SOGGA run on InGa3As3Sb [P3m1] finished: shear modulus (Hill average) = 31.19 GPa, Young's modulus (Hill average) = 80.02 GPa, elastic constant C11 = 104.4 GPa, elastic constant C12 = 45.03 GPa, elastic constant C13 = 31.06 GPa, elastic constant C33 = 130.6 GPa
PBEsol+D3(BJ) run on Li2S [#194] finished: shear modulus (Hill average) = 27.49 GPa, Young's modulus (Hill average) = 68.57 GPa, energy relative to the Fm-3m structure = 180.2 meV/atom, Poisson's ratio (Hill average) = 0.247, longitudinal speed of sound in a polycrystal = 6.892 km/s
PET-OMAD-S (machine-learned potential) run on SbBPAs [#160] finished: shear modulus (Hill average) = 27.09 GPa, Young's modulus (Hill average) = 71.47 GPa, elastic constant C11 = 182.5 GPa, elastic constant C12 = 80.41 GPa, elastic constant C13 = 10.96 GPa, elastic constant C33 = 89.50 GPa
PET-OMAD-S (machine-learned potential) run on Sr8AgN4 [#166] finished: shear modulus (Hill average) = 12.33 GPa, Young's modulus (Hill average) = 31.60 GPa, elastic constant C11 = 65.51 GPa, elastic constant C12 = 22.01 GPa, elastic constant C13 = 9.55 GPa, elastic constant C33 = 27.69 GPa
PET-OMAD-S (machine-learned potential) run on ZnSiSb2 [Pna21] finished: shear modulus (Hill average) = 29.29 GPa, Young's modulus (Hill average) = 74.46 GPa, Poisson's ratio (Hill average) = 0.271, longitudinal speed of sound in a polycrystal = 4.246 km/s, transverse speed of sound in a polycrystal = 2.379 km/s, elastic Debye temperature = 262.6 K
MACE-MPA-0 (machine-learned potential) run on Ti6PdPt [#200] finished: shear modulus (Hill average) = 58.92 GPa, Young's modulus (Hill average) = 158.2 GPa, elastic constant C11 = 232.6 GPa, elastic constant C12 = 135.3 GPa, elastic constant C44 = 66.97 GPa, Poisson's ratio (Hill average) = 0.343
PET-OMat-S (machine-learned potential) run on NbRu2Pt [#123] finished: shear modulus (Hill average) = 146.1 GPa, Young's modulus (Hill average) = 368.4 GPa, elastic constant C11 = 401.0 GPa, elastic constant C12 = 174.2 GPa, elastic constant C13 = 199.3 GPa, elastic constant C33 = 365.2 GPa
MACE-MPA-0 (machine-learned potential) run on ordered MgS0.4Se0.2Te0.4 [#12] finished: shear modulus (Hill average) = 33.67 GPa, Young's modulus (Hill average) = 82.93 GPa, Poisson's ratio (Hill average) = 0.232, longitudinal speed of sound in a polycrystal = 4.963 km/s, transverse speed of sound in a polycrystal = 2.933 km/s, elastic Debye temperature = 344.9 K